compound & space group & case & lab value & theory & result \\
\hline
In3Al3P5Sb & Pm & Ga substituting for In (next to 4 P), 1 in 6 & - & hybrid DFT (HSE06) & calculated width of the largest electronic gap close to EF 0.803 eV; calculated E_LUMO − E_HOMO 0.803 eV \\
SiSe2 (silicon diselenide) & P-4m2, tetragonal & sheet, layer count 1 & bulk SiSe2 (phase not stated): band gap = 2.4 eV & r2SCAN+D3(BJ) & calculated band-gap energy 1.48 eV \\
InGa7Te3Se5 & P3m1, trigonal & neutral Te-site vacancy (VTe) (site 3 of 3), 48-atom cell, μi = μi(pure element) & - & PET-OMAD-S+D3(BJ) (machine-learned potential) & defect formation energy 0.37 eV \\
Au2In & I4/mcm, tetragonal & - & - & HSE12s & calculated band-gap energy 0.00 eV \\
MoCo2 & Cmcm, orthorhombic & - & - & WC & DOS within ~0.2 eV of EF 1.128 states/eV per atom \\
Al3B5N5P3 & Cm, monoclinic & sheet, layer count 1 & - & r2SCAN+D3(BJ) & CBM effective mass 0.62 mₑ \\
V4ZnGeC2 & P-6m2 & S substituting for C, 1 in 8 & - & DFT (PBEsol) & DOS within ~0.4 eV of EF 0.655 states/eV per atom \\
La2Ru4Al3InB2 & I4mm, tetragonal & - & - & DFT (r2SCAN) & density ρ 7.207 g/cm³; ⟨dNN⟩ 2.398 Å; a-axis lattice constant 5.994 Å; unit-cell parameter c 11.54 Å; average bond length from Al to its 6 closest atoms 2.649 Å; average bond length from In to its 6 closest atoms 2.779 Å \\
ZrTiVN3 & P3m1, trigonal & - & - & PET-OMAD-S (machine-learned potential) & B0 263 GPa \\
InGa6As5Sb2 & Imm2, orthorhombic & neutral Ga-site vacancy (VGa) (site 5 of 6), cell size N_atoms = 28 & - & hybrid DFT (HSE06) & calculated E_LUMO − E_HOMO 0.000 eV \\
(10-10) YAuIn surface & P-62m, hexagonal & slab thickness = 13.2 Å & - & DFT (LDA) & work function 3.27 eV \\
Cd6S5Se & C222 & neutral Se-on-S antisite (site 2 of 3), 24-atom cell & - & optB86b-vdW & calculated width of the largest electronic gap close to EF 0.852 eV; calculated E_LUMO − E_HOMO 0.852 eV \\